Simulation summary

We ran r2SCAN+rVV10 on an O atom (bonded to C, and to Hf of the surface) of intact adsorbed W(CO)6 on surface-fluorinated (-111)-oriented monoclinic HfO<sub>2</sub> (fluorine areal density 18.3 nm⁻²) (adsorbed at an areal density of 0.76/nm²) (remark: the surface is metastable, as it has a lower form; a bond of the surface opens) and found that its bond length O-C is 1.17 Å, its bond length O-Hf (to the surface) is 2.43 Å and its height above the adsorbate-free surface's top heavy atom is 0.2 Å.